Calculated properties

[r2SCAN meta-GGA] PtPd3P [C2/m, #12], iridium at the platinum position, 1-in-6 replacement: a-axis lattice constant = 7.796 Å, b lattice parameter = 7.861 Å, lattice parameter c = 5.290 Å, average bond length at the dopant site (2 nearest neighbors) = 2.313 Å, ΔV/V (per-atom volumes) = -0.234 %
[r2SCAN meta-GGA] ordered Mg0.25Cd0.75Te [Amm2, #38], arsenic at the tellurium position (next to 2 Cd and 2 Mg), 1-in-16 replacement: a-axis lattice constant = 4.596 Å, b lattice parameter = 9.220 Å, lattice parameter c = 12.97 Å, average bond length at the dopant site (4 nearest neighbors) = 2.575 Å, ΔV/V (per-atom volumes) = -1.502 %
[r2SCAN meta-GGA] Hf4TiN4 [I4/m, #87]: a-axis lattice constant = 6.995 Å, lattice parameter c = 4.546 Å, mass per unit volume = 12.21 g/cm3, mean NN distance = 2.168 Å, separation of the closest pair of atoms = 2.164 Å
[r2SCAN meta-GGA] MnAlSi [I4mm]: a-axis lattice constant = 2.999 Å, lattice parameter c = 7.924 Å
[GGA-PBEsol] Mg2YAg, thin film exposing the (110) face, roughly 7 angstroms thick: a-axis lattice constant = 4.962 Å, b lattice parameter = 7.018 Å, mean NN distance = 2.905 Å, vertical height h between the lowest and highest atoms = 6.002 Å
[GGA-PBEsol] Ti2CO, thin film exposing the (110) face, roughly 8 angstroms thick: a-axis lattice constant = 6.001 Å, b lattice parameter = 8.649 Å, mean NN distance = 2.016 Å, vertical height h between the lowest and highest atoms = 6.050 Å
[r2SCAN meta-GGA] YAB (YAl3B4O12) [R32, #155], zinc at the aluminum position, 1-in-6 replacement: a-axis lattice constant = 9.330 Å, lattice parameter c = 7.318 Å, average bond length at the dopant site (6 nearest neighbors) = 2.032 Å, ΔV/V (per-atom volumes) = 2.095 %
[r2SCAN meta-GGA] Sn2GeSi [I212121], Bi substituting for Sn (next to 2 Ge and 2 Sn), 1 in 16: a-axis lattice constant = 6.096 Å, b lattice parameter = 6.111 Å, lattice parameter c = 12.06 Å, average bond length at the dopant site (4 nearest neighbors) = 2.862 Å, ΔV/V (per-atom volumes) = 1.230 %
[r2SCAN meta-GGA] Ba2HfTaO6 [Fm-3m]: a-axis lattice constant = 8.267 Å
[r2SCAN meta-GGA] Nb3Au [Pm-3n, #223], zirconium at the gold position, doped with 25% zirconium: a-axis lattice constant = 5.252 Å, average bond length at the dopant site (12 nearest neighbors) = 2.942 Å, ΔV/V (per-atom volumes) = 2.085 %
[GGA-PBEsol] ZrAuZn2, thin film exposing the (110) face, roughly 9 angstroms thick: a-axis lattice constant = 4.499 Å, b lattice parameter = 6.363 Å, mean NN distance = 2.723 Å, vertical height h between the lowest and highest atoms = 7.830 Å
[GGA-PBEsol] Mn2Co4AlGe [R-3m, #166], copper at the manganese position, 1-in-8 replacement: a-axis lattice constant = 3.984 Å, lattice parameter c = 19.52 Å, average bond length at the dopant site (8 nearest neighbors) = 2.456 Å, ΔV/V (per-atom volumes) = -0.208 %
[HSE06 hybrid DFT] SiC2N4 [Pn-3m, #224], beryllium at the carbon position, 1-in-16 replacement: a-axis lattice constant = 6.673 Å, average bond length at the dopant site (2 nearest neighbors) = 1.480 Å, ΔV/V (per-atom volumes) = 1.654 %
[r2SCAN meta-GGA] CdP2 [Pna21], In substituting for P (site 1 of 2), 1 in 32: a-axis lattice constant = 9.916 Å, b lattice parameter = 5.496 Å, lattice parameter c = 5.220 Å, average bond length at the dopant site (2 nearest neighbors) = 2.527 Å, ΔV/V (per-atom volumes) = 1.353 %
[r2SCAN meta-GGA] Ti2IrPdCu2Al2 [P-4m2, #115], gold at the palladium position, 1-in-4 replacement: a-axis lattice constant = 4.304 Å, lattice parameter c = 6.114 Å, average bond length at the dopant site (8 nearest neighbors) = 2.679 Å, ΔV/V (per-atom volumes) = 0.633 %
[r2SCAN meta-GGA] Li2HgHF6 [C2/m]: a-axis lattice constant = 5.582 Å, b lattice parameter = 8.557 Å, lattice parameter c = 4.503 Å